With PBE+D3(BJ), we obtain for WMo<sub>2</sub>NbSe<sub>8</sub> (No. 25) a ΔH<sub>f</sub> of -0.7 eV atom⁻¹.
Calculations on Cd<sub>2</sub>SbPS<sub>6</sub> (No. 8) with PBE+D3 yield a ΔH<sub>f</sub> of -0.4 eV atom⁻¹.
With GGA-PBEsol, we obtain for CuPt-ordered InGaSb2 (R3m) a ΔH<sub>f</sub> of -0.1 eV atom⁻¹.
With GGA-PBE, we obtain for Li8Se3S (Pm-3m) a ΔH<sub>f</sub> of -1.3 eV atom⁻¹.
Calculations on Nb2Cr2CN (P4mm) with WC (remark: doubtful: it includes the strain energy of another functional's geometry) yield a ΔH<sub>f</sub> of -0.7 eV atom⁻¹.
With GGA-PBEsol, we obtain for fluorite-type CoSi2 (Fm-3m) a ΔH<sub>f</sub> of -0.6 eV atom⁻¹. As measured, CoSi2 (Fm-3m) has a formation enthalpy of -102.9 kJ/mol.
Calculations on ordered CsK<sub>0.5</sub>Rb<sub>0.5</sub>S<sub>3</sub> (No. 8) with PBEsol+D3 yield a ΔH<sub>f</sub> of -1.2 eV atom⁻¹.
With GGA-PBE, we obtain for Cd<sub>5</sub>MgTe<sub>5</sub>Se (No. 8) a ΔH<sub>f</sub> of -0.6 eV atom⁻¹.
Calculations on CaB<sub>2</sub>C<sub>2</sub> (No. 140) with r²SCAN (remark: doubtful: it includes the strain energy of another functional's geometry) yield a ΔH<sub>f</sub> of -0.5 eV atom⁻¹.
Calculations on Li2GaAlO4 (C2/m) with GGA-PBEsol yield a ΔH<sub>f</sub> of -2.4 eV atom⁻¹.
With WC, we obtain for olivine LiFeAsO4 (Pnma) (remark: not the ground state; doubtful: it includes the strain energy of another functional's geometry) a ΔH<sub>f</sub> of -1.4 eV atom⁻¹.
With GGA-PBE, we obtain for AgLiCO<sub>3</sub> (No. 4) (remark: doubtful: it includes the strain energy of another functional's geometry) a ΔH<sub>f</sub> of -1.3 eV atom⁻¹.
Calculations on PtLi<sub>2</sub> (No. 191) with GGA-PBEsol yield a ΔH<sub>f</sub> of -0.5 eV atom⁻¹.
Calculations on an ultrathin sheet of ordered WS<sub>1.2</sub>Se<sub>0.8</sub> (No. 8) (1 layer) with PBE+D3(BJ) yield a ΔH<sub>f</sub> of -0.7 eV atom⁻¹.
With r²SCAN, we obtain for ordered ScTa<sub>0.5</sub>Nb<sub>0.5</sub>O<sub>4</sub> (No. 3) a ΔH<sub>f</sub> of -3.4 eV atom⁻¹.
With GGA-PBEsol, we obtain for GaCu<sub>2</sub>ScO<sub>4</sub> (No. 164) a ΔH<sub>f</sub> of -1.9 eV atom⁻¹.
With PBE+D3(BJ), we obtain for an ultrathin sheet of ReMoS<sub>4</sub> (No. 59) (1 layer) a ΔH<sub>f</sub> of -0.6 eV atom⁻¹.
Calculations on FeCrB<sub>8</sub> (No. 10) with MACE-MPA-0 (machine-learned potential) yield a ΔH<sub>f</sub> of -0.3 eV atom⁻¹.
Calculations on Cd5ZnP2BiAs (Amm2) with GGA-PBEsol yield a ΔH<sub>f</sub> of 0.1 eV atom⁻¹.
With LDA, we obtain for a sheet of In4Ga2Se5S (Cm) (1 layer) (remark: doubtful: it includes the strain energy of another functional's geometry) a ΔH<sub>f</sub> of -0.5 eV atom⁻¹.
Calculations on MoTi (No. 65) with GGA-PBE yield a ΔH<sub>f</sub> of -0.1 eV atom⁻¹.
With r²SCAN, we obtain for Co3NiAg4Cu8 (P3m1) a ΔH<sub>f</sub> of 0.2 eV atom⁻¹.
With GGA-PBEsol, we obtain for RuMo<sub>2</sub>TiN<sub>2</sub> (No. 44) a ΔH<sub>f</sub> of -0.6 eV atom⁻¹.
Calculations on Hg<sub>3</sub>S<sub>2</sub>Te (No. 156) with PET-MAD-S 1.6 (machine-learned potential) yield a ΔH<sub>f</sub> of -0.2 eV atom⁻¹.
Calculations on Ga<sub>3</sub>SbAs<sub>2</sub> (No. 156) with GGA-PBE yield a ΔH<sub>f</sub> of -0.3 eV atom⁻¹.
With r²SCAN, we obtain for Ga<sub>3</sub>AsSb<sub>2</sub> (No. 36) a ΔH<sub>f</sub> of -0.3 eV atom⁻¹.
Calculations on w-AlN with PET-OMat-S+D3(BJ) (machine-learned potential) yield a ΔH<sub>f</sub> of -1.6 eV atom⁻¹. Experimentally, it has a formation enthalpy of -318 kJ/mol, or -1.648 eV/atom (hexagonal, 298 K).
Calculations on CdHgScNa (No. 99) with PET-OMat-S (machine-learned potential) yield a ΔH<sub>f</sub> of -0.2 eV atom⁻¹.
With PBE+D3(BJ), we obtain for BiLi<sub>3</sub> (No. 194) (remark: doubtful: it includes the strain energy of another functional's geometry) a ΔH<sub>f</sub> of -0.5 eV atom⁻¹. In experiments on BiLi3 (Fm-3m), the formation enthalpy is -55.5 kcal/mol, or -0.602 eV/atom (298 K).
With GGA-PBE, we obtain for GaAl (Aem2) a ΔH<sub>f</sub> of 0.1 eV atom⁻¹.
With GGA-PBE, we obtain for an ultrathin sheet of PbZn<sub>4</sub>Ge<sub>3</sub>O<sub>8</sub> a ΔH<sub>f</sub> of -1.0 eV atom⁻¹.
Calculations on ordered Hf<sub>0.5</sub>Ti<sub>0.5</sub>VO<sub>4</sub> (No. 6) with LAK (remark: doubtful: it includes the strain energy of another functional's geometry) yield a ΔH<sub>f</sub> of -3.1 eV atom⁻¹.